TiPdNiAl (space group #216) / r2SCAN / E<sub>form</sub>: -0.7 eV atom⁻¹
La<sub>2</sub>PtO<sub>2</sub> (space group #139) / HSE06 (remark: doubtful: it includes the strain energy of another functional's geometry) / E<sub>form</sub>: -2.7 eV atom⁻¹
WReSe<sub>3</sub>Te (space group #156) / rVV10 / E<sub>form</sub>: -0.1 eV atom⁻¹
LiVPtZn (space group F-43m) / PET-OMat-S (machine-learned potential) / E<sub>form</sub>: -0.4 eV atom⁻¹
Ti<sub>2</sub>MoAl<sub>2</sub> (space group #38) / MS-PBEl (remark: doubtful: it includes the strain energy of another functional's geometry) / E<sub>form</sub>: -0.2 eV atom⁻¹
SnGe<sub>2</sub>SiSe<sub>8</sub> (space group #81) / PBEsol / E<sub>form</sub>: -0.3 eV atom⁻¹
RbCuS (space group #194) / LDA / E<sub>form</sub>: -0.8 eV atom⁻¹
Rh<sub>2</sub>CuGa (space group #225) / HSE06 / E<sub>form</sub>: -0.5 eV atom⁻¹
zirconium monoboride (ZrB) (space group #63) / LDA / E<sub>form</sub>: -0.7 eV atom⁻¹
Ca2BiTaO6 (space group R-3) / PBEsol / E<sub>form</sub>: -2.6 eV atom⁻¹
CaPd<sub>2</sub>SiAs (space group #107) / TM / E<sub>form</sub>: -0.8 eV atom⁻¹
NbMoSe3Te (space group P3m1) / HSE06 (remark: doubtful: it includes the strain energy of another functional's geometry) / E<sub>form</sub>: -0.7 eV atom⁻¹
MgHg<sub>3</sub>Se<sub>2</sub>Te<sub>2</sub> (space group #35) / LDA (remark: doubtful: it includes the strain energy of another functional's geometry) / E<sub>form</sub>: -0.4 eV atom⁻¹
GaAl<sub>4</sub>N<sub>2</sub>Sb<sub>3</sub> (space group #119) / HSE06 / E<sub>form</sub>: -0.2 eV atom⁻¹
InGa<sub>2</sub>BPN<sub>3</sub> (space group #8) / LDA / E<sub>form</sub>: -0.4 eV atom⁻¹
YAu<sub>3</sub>Ge (space group #99) / r2SCAN / E<sub>form</sub>: -0.5 eV atom⁻¹
CaPt<sub>3</sub>ZnAl (space group #10) / PET-OMat-S (machine-learned potential) / E<sub>form</sub>: -0.8 eV atom⁻¹
CsLi2AsBr6 (space group #148) / PBEsol / E<sub>form</sub>: -1.3 eV atom⁻¹
ZnCd<sub>5</sub>S<sub>4</sub>Te<sub>2</sub> (space group #1) / PBEsol / E<sub>form</sub>: -0.5 eV atom⁻¹
chalcopyrite Ga<sub>0.5</sub>Al<sub>0.5</sub>P / PBEsol / E<sub>form</sub>: -0.5 eV atom⁻¹
L12 NiAu<sub>3</sub> (space group #221) / PBEsol / E<sub>form</sub>: 0.1 eV atom⁻¹
SrLaAgIn (space group #216) / MACE-MPA-0 (machine-learned potential) / E<sub>form</sub>: -0.4 eV atom⁻¹
hexagonal yttrium oxide sulfide (space group #164) / r2SCAN / E<sub>form</sub>: -3.6 eV atom⁻¹
Pb<sub>3</sub>Zn<sub>2</sub>Se<sub>2</sub>Te<sub>3</sub> (space group #8) / PBEsol / E<sub>form</sub>: -0.3 eV atom⁻¹